Simulation summary

tetragonal Y₈Ge₅Bi (space group I4̄, no. 82)
functional: r2SCAN
calculated Eg (with SOC): 0.00 eV

Ca2MgScS4 (space group P2/m)
functional: r2SCAN
bandwidth of hyperbolic dispersion: 0.21 eV
interband ε2 averaged over 800–2500 nm: 0.59

Fe2Al5 (space group P63/mmc)
functional: r2SCAN
largest local spin moment inside an integration sphere: 1.89 μ_B
ΔE (lowest non-altermagnetic order minus lowest altermagnetic order): -94 meV per magnetic atom

orthorhombic Sc-Au-Zn compound Sc₂AuZn₃ (space group Pmm2, no. 25)
functional: r2SCAN
CIE 1976 lightness: 77
CIELAB red-green coordinate a*: 4
b* value: 7
chroma (C*ab): 8

cubic nickel gallium boride (Ni₂₀Ga₃B₆) (space group Fm3̄m, no. 225)
functional: r2SCAN
mean Bader charge on nickel atoms: 0.00 e
mean Bader charge on gallium atoms: 0.59 e
mean Bader charge on boron atoms: -0.30 e

YRuPdSi2 (space group I-4m2)
functional: r2SCAN
reflectance at 450 nm: 40 %
reflectance at 550 nm: 53 %
reflectance at 633 nm: 61 %
reflectance at 650 nm: 61 %

monoclinic Sr-Ca-Sn compound Sr₂CaSn₆ (space group C2/m, no. 12)
functional: r2SCAN
elastic tensor component C11: 48.7 GPa
elastic tensor component C12: 28.9 GPa
elastic tensor component C13: 22.2 GPa
elastic tensor component C22: 65.6 GPa
elastic tensor component C23: 31.9 GPa
elastic tensor component C33: 66.9 GPa

Na3Y3US8 (space group R-3m)
functional: r2SCAN
electron band mass: 11.00 m₀